When Ga$_2$AgInS$_4$ (I4/m) is calculated with HSE06, the calculated band gap is 0.9 eV.
When a (010) film of NiAgSe3 (about 12 Å thick (on the ordered crystal's own axes), with S for the outermost Se) is calculated with PBEsol, the mean distance to the nearest neighbour is 2.329 Å, the height between the outermost atoms is 10.03 Å and the distance from a replaced site to the nearest atom of the rest of the film is 2.369 Å.